First-principles data

ferroelectric orthorhombic hafnium dioxide, W substitutional on Hf, net spin 1 μB at charge +1 and 2 μB at charge 0 / r2SCAN meta-GGA (remark: such barriers missed their lab check, and real ones can be far lower) / ΔE<sub>b</sub> for electron capture, q = +1 (classical, from potential energy curves along the configuration coordinate) 0.55 eV / Marcus barrier for electron capture in charge state +1 0.50 eV / Marcus-theory energy barrier to hole capture, initial charge 0 0.99 eV
rutile GeO2 in P42/mnm, Y on Ge's site, net spin 2 μB at charge +1 and 1 μB at charge 0 / HISS (remark: from an extrapolated curve; such barriers missed their lab check, and real ones can be far lower) / ΔE<sub>b</sub> for electron capture, q = +1 (classical, from potential energy curves along the configuration coordinate) 1.23 eV / Marcus barrier for electron capture in charge state +1 1.27 eV / Marcus-theory energy barrier to hole capture, initial charge 0 0.10 eV
cubic BAs in F-43m, Fe on B's site, net spin 5 μB at charge 0 and 4 μB at charge -1 / r2SCAN meta-GGA (remark: the spin is unsure; such barriers missed their lab check, and real ones can be far lower) / classical barrier for hole capture at charge state -1 (configuration-coordinate diagram) 0.76 eV / Marcus-theory energy barrier to hole capture, initial charge -1 0.77 eV
InGaZnO<sub>4</sub> (IGZO) in P2/m, pair made of a Sn substitutional on In and a W substitutional on In, with its cations ordered, on the In site with 6 O neighbours at a mean 2.19 Å and the In site with 6 O neighbours at a mean 2.19 Å, net spin 1 μB at charge +3 and 2 μB at charge +2, in a metastable form at charge +3 / HSE06 hybrid DFT (remark: the pair isn't bound at some charges; from an extrapolated curve; such barriers missed their lab check, and real ones can be far lower) / classical barrier for hole capture at charge state +2 (configuration-coordinate diagram) 0.44 eV
c-indium sesquioxide, pair made of a Mo substitutional on In and an In vacancy, on the In site with 6 O neighbours at a mean 2.19 Å and the In site with 6 O neighbours at a mean 2.19 Å, net spin 1 μB at charge +3 and 0 μB at charge +2 / DD-r²SCAN (remark: one charge is never the lowest (negative U); from an extrapolated curve; such barriers missed their lab check, and real ones can be far lower) / ΔE<sub>b</sub> for electron capture, q = +3 (classical, from potential energy curves along the configuration coordinate) 0.00 eV
monoclinic ZrO2 in P21/c, interstitial O, net spin 0 μB at charge 0 and 1 μB at charge -1 / HSE06 hybrid DFT (remark: a lower electronic state was found; one charge is never the lowest (negative U); one vibration describes it poorly; from an extrapolated curve; such barriers missed their lab check, and real ones can be far lower) / ΔE<sub>b</sub> for electron capture, q = 0 (classical, from potential energy curves along the configuration coordinate) 0.19 eV / Marcus barrier for electron capture in charge state 0 0.07 eV
zinc-blende GaAs in F-43m, interstitial W, net spin 3 μB at charge +3 and 2 μB at charge +2 / HISS (remark: such barriers missed their lab check, and real ones can be far lower) / classical barrier for hole capture at charge state +2 (configuration-coordinate diagram) 0.00 eV / Marcus-theory energy barrier to hole capture, initial charge +2 0.00 eV
GaSb (gallium antimonide), Ti substitutional on Ga, net spin 1 μB at charge 0 and 2 μB at charge -1 / HISS (remark: such barriers missed their lab check, and real ones can be far lower) / ΔE<sub>b</sub> for electron capture, q = 0 (classical, from potential energy curves along the configuration coordinate) 1.29 eV / Marcus barrier for electron capture in charge state 0 1.19 eV / Marcus-theory energy barrier to hole capture, initial charge -1 0.48 eV
tetragonal rutile stannic oxide, Os substitutional on Sn, net spin 0 μB at charge +2 and 1 μB at charge +1, in a metastable form at charge +1 / DD-r²SCAN (remark: a lower electronic state was found; such barriers missed their lab check, and real ones can be far lower) / ΔE<sub>b</sub> for electron capture, q = +2 (classical, from potential energy curves along the configuration coordinate) 0.73 eV / Marcus barrier for electron capture in charge state +2 0.76 eV / classical barrier for hole capture at charge state +1 (configuration-coordinate diagram) 0.10 eV / Marcus-theory energy barrier to hole capture, initial charge +1 0.08 eV
θ-Al2O3 in C2/m, F on O's site, on the O site with 3 Al neighbours at a mean 1.79 Å, net spin 0 μB at charge +1 and 1 μB at charge 0, in a metastable form at charge +1 / HISS (remark: one charge is never the lowest (negative U); such barriers missed their lab check, and real ones can be far lower) / classical barrier for hole capture at charge state 0 (configuration-coordinate diagram) 2.04 eV
MgO (magnesia), Zn substitutional on Mg, net spin 1 μB at charge +1 and 0 μB at charge 0 / r2SCAN meta-GGA (remark: one charge would lose its carrier to a band; from an extrapolated curve; such barriers missed their lab check, and real ones can be far lower) / classical barrier for hole capture at charge state 0 (configuration-coordinate diagram) 0.21 eV / Marcus-theory energy barrier to hole capture, initial charge 0 0.22 eV
CdTe (cadmium telluride), Mo substitutional on Cd, net spin 3 μB at charge +1 and 4 μB at charge 0 / DD-r²SCAN (remark: from an extrapolated curve; such barriers missed their lab check, and real ones can be far lower) / ΔE<sub>b</sub> for electron capture, q = +1 (classical, from potential energy curves along the configuration coordinate) 0.22 eV / classical barrier for hole capture at charge state 0 (configuration-coordinate diagram) 0.38 eV